revPBE run on ZrTa2TiSi4 (zirconium tantalum titanium silicide) in Pmmm, orthorhombic, at 6 GPa finished: DOS within ~0.2 eV of EF = 0.463 states/eV per atom
PBEsol+D3 run on Cu6AlSn in Pmm2 (remark: doubtful: it includes the strain energy of another functional's geometry) finished: formation energy = -0.11 eV per atom
GGA-PBEsol run on Sr2CeWS6 (strontium cerium tungsten sulfide) in P4/mmm, tetragonal finished: formation energy = -1.24 eV per atom
GGA-PBE run on TiVO4 (titanium vanadium oxide) in Pmn2_1, orthorhombic, +1.5% biaxial strain in (001), no Poisson relaxation finished: net magnetic moment μ = 0.17 Bohr magnetons per atom
r²SCAN run on Al3P2As in Imm2, orthorhombic (remark: doubtful) finished: me* = 0.32 m₀
SCAN run on SbBP2 in P3m1, trigonal (remark: doubtful: it includes the strain energy of another functional's geometry) finished: formation energy = 0.26 eV per atom
GGA-PBE run on SnGe5N8 in F-43m, cubic, under uniaxial strain of +1.6% in the [001] direction (remark: doubtful) finished: reciprocal of the direction-averaged inverse hole effective mass = 0.997 m₀
GGA-PBEsol run on Cd6Zn2S3Se5 in R3m, rhombohedral finished: volume per atom = 20.3 Å³ per atom
GGA-PBE run on MgHgZn2Te4 in Cm finished: reciprocal of the direction-averaged inverse hole effective mass = 0.182 m₀
SCAN run on SiGe in P3m1 finished: calculated electronic band gap = 0.29 eV; vs experimental value: Si0.5Ge0.5 (alloy, amorphous): optical gap 1.43 eV (film, hydrogenated a-Si,Ge:H, about 50 at.% Ge, magnetron sputtered, Tauc plot)
PBE0@PBE run on α-Ga4GeO8 finished: calculated minimum vertical band gap = 4.839 eV
PET-OMat-S+D3(BJ) (machine-learned potential) run on O3-NaRuO2 finished: lowest zone-center optical phonon frequency (negative if imaginary) = 180.7 1/cm